Computed values

crystal, system, theory, remark, stable charge state for EF at the electrode Fermi level [e], ΔN_Bader of the electrode due to the defect (positive for electrons gained), nearest-neighbour distance of the F atom (F–Hf) [Å], "qB(F), the net Bader charge [e]"
fluorine on oxygen's site in a stack of monoclinic HfO₂(010) sandwiched between TiN(001) electrodes, "3-fold Hf-coordinated site in m-HfO₂, 7.3 Å from the electrode's outermost plane at interface 1, 9.4×10¹³ cm⁻²", HSE06, one site in one model, 1, 0.46, 2.15, -0.82